{"formula": "CF3C(O)CCOH adsorbed on the Rh (100) facet", "xc": "detailed balance with unit sticking on rev-vdW-DF2", "remark": "this method missed its lab check on binding energies", "log10 of the desorption rate constant in s⁻¹ at 200 °C": -27.9, "log10 of the desorption rate constant in s⁻¹ at 300 °C": -19.5, "log10 of the desorption rate constant in s⁻¹ at 400 °C": -13.7}
{"formula": "zinc-blende GaAs", "sg": "F-43m", "case": "interstitial Ti, charge +2, spin 1, about C3v symmetry, nucleus: As with 4 Ga at 2.49 to 2.56 Å and 1 Ti at 2.80 Å, 2.8 Å from the atom with the most spin, mean of 3 alike", "xc": "HSE06", "remark": "the isotropic part lacks core polarization; in a test radical the isotropic part was over 25% off the all-electron value", "⁷⁵As principal hyperfine coupling constant of smallest magnitude [MHz]": -1.64, "arsenic-75 hyperfine tensor eigenvalue with the middle absolute value [MHz]": -10.2, "⁷⁵As hyperfine principal component A_zz (largest in magnitude) [MHz]": -16.0}
{"formula": "hydroxylated beta-Ga2O3 (010) surface with 5.8 terminal and 5.8 bridging OH groups per square nanometre", "case": "reaction O-H* + Ga(acac)3 → O-Ga(acac)2* + Hacac (first ligand exchange), 1.37 nm² slab cell", "xc": "r²SCAN+rVV10", "new Ga-O bond length in the product [Å]": 1.83}
{"formula": "α-SiO2 (cristobalite) (101) functionalized with 4.9 NH2 groups per nm²", "case": "etch step (*O)3Si(NH2) + H2O(g) → (*O)3Si(OH) + NH3(g) (H2O replacing NH2), periodic slab with a lateral area of 1.63 nm²", "xc": "HSE06-D3(BJ)//r²SCAN+rVV10 with a ωB97M-V cluster correction", "remark": "r2SCAN+rVV10 missed its lab check on barriers; the surface is metastable, as it has a lower form", "E_a (from the adsorbed state) [eV]": 1.54, "saddle-point energy relative to the separated-reactant asymptote [eV]": 1.01, "backward activation energy E_a,b (adsorbed products as reference) [eV]": 1.60}
{"formula": "amorphous In-Zn oxide (In:Zn = 1:5)", "case": "Zn atom (bonded to 4 O; 3.67 Å from the defect) at interstitial H (charge -1; as H on metal; nearest metals Zn at 1.6 Å, Zn at 1.6 Å, Zn at 2.6 Å, Zn at 2.7 Å and Zn at 2.9 Å)", "xc": "HSE06 on r²SCAN geometries", "remark": "such values missed their lab check; a learned potential made the glass; the structure isn't a minimum in HSE06; usually not the lowest form at this charge; includes a lasting rearrangement of the glass", "QCC C_Q for Zn-67 [MHz]": 31.2}
{"formula": "polar o-HfO2 co-doped on the cation sublattice with Y (12.5%) and Mo (6.25%)", "case": "mechanically free, single Hf26Y4Mo2O64 SQS, monodomain, long axis as 1, polarization as 3, sign of P taken from the fluorite reference", "xc": "PBEsol", "remark": "not checked against measurements", "elastic stiffness C11 [GPa]": 311, "elastic stiffness C22 [GPa]": 351, "elastic stiffness C33 [GPa]": 354, "elastic stiffness C23 [GPa]": 117, "elastic stiffness C13 [GPa]": 96, "elastic stiffness C12 [GPa]": 120}
{"formula": "interstitial Zr in amorphous Si3N4", "case": "total cell charge 0, mean over cells of the lowest-energy site", "xc": "r²SCAN", "remark": "not checked against measurements; a learned potential made the glass; the guest binds to a flaw of the glass in some cells", "E_sol vs. bulk Zr [eV]": -0.51, "solution energy (atomic Zr reference) [eV]": -6.18}
{"formula": "atomic I adsorbed on Ru/Si-terminated CsCl-type RuSi(110) precovered with 14.4 Si per nm²", "case": "0.97 nm² cell", "xc": "rev-vdW-DF2", "remark": "the surface itself rearranges", "net atoms-in-molecules (AIM) charge of the adsorbate [e]": -0.48, "change in surface work function after adsorption [eV]": 0.50, "maximum harmonic vibrational wavenumber of the adsorbate [cm-1]": 135}
{"formula": "MFM capacitor at 0 V (ferroelectric: Pca21 Hf0.5Zr0.5O2 (111), both electrodes: Pt (111))", "case": "6 cation planes thick, ordered alloy, fcc Pt strained to fit the film, abrupt single-domain model, polarization counted from cubic fluorite, with 1 O added for each outermost cation at its top interface, polarized away from the top interface", "xc": "TASK on r²SCAN+rVV10 geometries", "remark": "not checked against measurements; an electrode reconstructed", "out-of-plane electric field in the film (negative when opposite to the polarization) [MV/cm]": -5.1}
{"formula": "rutile TiO2", "case": "substitutional Os on the Ti site, charge 0, spin 1, about D2h symmetry, nucleus: O with 1 Os at 1.95 Å and 2 Ti at 2.00 Å, 1.95 Å from the atom with the most spin, mean of 2 alike", "xc": "r²SCAN on HSE06 geometries", "¹⁷O quadrupolar coupling constant C_Q [MHz]": -3.16, "Voronoi atomic spin population ρ [electrons]": 0.120}
{"formula": "amorphous indium-zinc oxide (1:3 In:Zn)", "case": "10 non-hydroxyl O atoms (those within 4 Å of the defect) at interstitial H (charge -1; as a hydroxyl; nearest metals Zn at 2.5 Å, Zn at 2.6 Å, Zn at 2.7 Å, Zn at 2.7 Å and In at 2.9 Å)", "xc": "r²SCAN", "remark": "not checked against measurements; a learned potential made the glass; it may ionize in a larger cell; metals trap two of the electrons, and in HSE06 such forms are almost never as stable as charge +1; includes a lasting rearrangement of the glass; without the cell's charged background, about 0.2 eV higher per unit of positive charge", "initial-state ⟨E_B(defect) − E_B(no defect)⟩ for the O 1s level of the same atoms [eV]": -0.06}
{"formula": "amorphous gallium-zinc oxide (5:1 Ga:Zn)", "case": "Ga atom (bonded to 5 O; 3.69 Å from the defect) at an O vacancy holding one H (charge +1; as H on metal; the missing O was bonded to 3 Ga; nearest metals Ga at 1.9 Å, Ga at 2.0 Å, Ga at 2.3 Å, Ga at 3.4 Å and Ga at 3.4 Å)", "xc": "r²SCAN", "remark": "not checked against measurements; a learned potential made the glass; without the cell's charged background, about 0.2 eV higher per unit of positive charge; with the core hole its sign may differ", "initial-state Ga 1s core-level binding energy shift relative to the Ga average in the defect-free film [eV]": -0.08, "defect-induced initial-state shift in the Ga 1s binding energy of the same atom [eV]": -0.08}
{"formula": "Ge(100)-(2×1) with 0.5 ML OH and 0.5 ML H (one of each on every dimer, OH all on one side of the row)", "case": "band of the Ge-O stretch of OH bonded to Ge (2 modes per cell) at the reacting site after the step O-H* + HfCl4 → O-HfCl3* + HCl, lateral cell size 1.3 nm²", "xc": "r²SCAN+rVV10", "remark": "the product may have lower forms", "harmonic frequency ω of the band's lowest-frequency mode [cm-1]": 656, "harmonic wavenumber of the highest mode in the band [cm-1]": 685, "harmonic vibrational wavenumber for light polarised along the surface normal [cm-1]": 676, "ν̃_harm for in-plane polarised light [cm-1]": 666}
{"formula": "hydroxylated w-ZnO(0001) with a bridging OH coverage of 5.6 nm⁻²", "case": "surface Zn atom (bonded to 3 O, and to Zn of the adsorbate; 1.4 Å below the adsorbate-free surface's top heavy atom) beside intact adsorbed ZnEt2, 0.92 nm⁻² coverage", "xc": "HSE06 ΔSCF on r²SCAN+rVV10 geometries", "remark": "its lab check passed, but had no case like this; the slab has an unscreened polarization field; the slab's own field lowers the top's lines by roughly 0.2 eV against the substrate's; its calibration, in a metal, may not carry over; at best metastable, as a reacted form is lower; a bond of the surface opens", "Zn 2p3/2 binding energy (referenced to the vacuum level of the adsorbate-free surface, calibrated to one measured line) [eV]": 1024.68}
{"formula": "Ni", "sg": "Fm-3m, #225", "case": "free-standing (111) slab, 1.8 nm thick,, 9-atomic-layer-thick film", "xc": "r²SCAN on rescaled PBEsol geometries", "remark": "not checked against measurements", "E − E_bulk per atom at 0 K [eV atom⁻¹]": 0.153, "effective surface energy γ_eff at 0 K (excess energy per nominal area) [J/m^2]": 2.10}
{"formula": "WC", "sg": "P-6m2, #187", "case": "isostructural with WC, tensile axis [2-1-10], superposed isotropic pressure held at 8 GPa, remaining stresses relaxed, stress and strain with respect to the hydrostatically compressed crystal", "xc": "r²SCAN", "lateral strain ε_lat parallel to [0001] at 15% axial extension [%]": -1.8, "lateral strain ε_lat parallel to [0001] at 17.5% axial extension [%]": -2.1, "lateral strain ε_lat parallel to [0001] at 20% axial extension [%]": -2.3, "lateral strain ε_lat parallel to [0001] at 22.5% axial extension [%]": -2.6, "lateral strain ε_lat parallel to [0001] at 25% axial extension [%]": -2.8, "lateral strain ε_lat parallel to [0001] at 27.5% axial extension [%]": -3.1}
{"formula": "amorphous In-Ga-Zn oxide (In:Ga:Zn = 2:1:3)", "case": "defect-free, quenched sample 5", "xc": "LAK ΔSCF on r²SCAN geometries", "remark": "such values missed their lab check; a learned potential made the glass", "shift in the average binding-energy separation (O 1s minus In 3d) with respect to crystalline In2O3 [eV]": 0.12, "offset of the mean oxygen 1s minus gallium 2p binding-energy difference from the crystalline beta-Ga2O3 value [eV]": -0.20, "shift in the average binding-energy separation (O 1s minus Zn 2p) with respect to crystalline ZnO [eV]": -0.36}
{"formula": "cubic SrTiO3 (Pm-3m) with Nb on 12.5% of the Ti sites (2.1×10²¹ cm⁻³)", "case": "periodic array of neutral dopants, at the undoped r2SCAN lattice, no spin-orbit coupling", "xc": "HSE06 on r²SCAN geometries", "remark": "not checked against measurements", "calculated E_g (undoped host) [eV]": 3.307}
{"formula": "WN", "sg": "Pm-3m, #221", "case": "Re solute, chemical potentials bounded by the elemental phases or spontaneous vacancy formation, competing compounds not considered", "xc": "PBEsol on r²SCAN geometries", "remark": "not checked against measurements", "Q_int (equilibrium, W-rich, from the most stable site) [eV]": 5.83, "Q_int (equilibrium, N-rich, from the most stable site) [eV]": 6.92}
{"formula": "CoCl2(10-14) plus one CoCl2 unit", "case": "reaction Co* + Cl* + H(Me2amd)(g) → Co(Me2amd)* + HCl(g) (Me2amd = N,N'-dimethylacetamidinate) at the added Co atom (originally bonded to 4 Cl), lateral cell area of 1.49 nm²", "xc": "rev-vdW-DF2//r²SCAN+rVV10", "remark": "not checked against measurements; another spin state is close in energy", "ΔE_uptake of the ligand [eV]": -0.57}
{"formula": "zircon-type ZrSiO4", "case": "pair made of substitutional La on the Zr site and substitutional La on the Zr site, charge -1, spin 1/2, about Cs symmetry, nucleus: La with 8 O at 2.29 to 2.53 Å, part of the defect, 2.41 Å from the atom with the most spin", "xc": "r²SCAN on HSE06 geometries", "Voronoi atomic spin population ρ [electrons]": 0.014}
{"formula": "vapor-phase ligand metathesis of GeH(CH3)3 with Al(CH3)3 giving Ge(CH3)4 and AlH(CH3)2", "xc": "ωB97X-D3(BJ)", "entropy change of the reaction at 298 K and 1 bar [J/(mol K)]": -8.4, "ZPE correction to ΔH_rxn [kJ mol⁻¹]": -0.7}
{"formula": "gaseous IrCp(C2Me2)", "case": "name: (2-butyne)(cyclopentadienyl)iridium", "xc": "G0W0@ωB97X-D3(BJ)//ωB97X-D3(BJ)", "remark": "not checked against measurements", "ionization energy of occupied level 1, counted from the highest, degenerate levels grouped [eV]": 7.9, "ionization energy of occupied level 2, counted from the highest, degenerate levels grouped [eV]": 7.9, "ionization energy of occupied level 3, counted from the highest, degenerate levels grouped [eV]": 8.0, "ionization energy of occupied level 4, counted from the highest, degenerate levels grouped [eV]": 9.0, "ionization energy of occupied level 5, counted from the highest, degenerate levels grouped [eV]": 9.9, "ionization energy of occupied level 6, counted from the highest, degenerate levels grouped [eV]": 10.9}
{"formula": "polar o-ZrO2 with 6.25% of the cations replaced by Tm and 1.56% of the O sites left vacant as compensation", "case": "at zero stress, one Zr30Tm2O63 SQS realization, spatially uniform switching, roles of polar and spacer layers exchanged", "xc": "r²SCAN+rVV10", "remark": "this method missed its lab check; real films switch at far lower fields", "forward intrinsic coercive field (maximum-slope estimate from the switching path) [MV/cm]": 7.1, "backward intrinsic coercive field (maximum-slope estimate from the switching path) [MV/cm]": 6.3}